First-principles data

orthorhombic rhodium monosilicide (space group Pnma), interstitial carbon atom (C_i), additional low-energy C_i geometry, neighbors Si ×3 and Rh ×2, nearest perfect-crystal Rh site 1.43 Å away by DFT (r2SCAN) (remark: not checked against measurements) → relative energy above the r2SCAN lowest-energy site, where C has 3 Si and 2 Rh nearest neighbors and host Si atoms are relaxed off their lattice sites, no ZPE 0.04 eV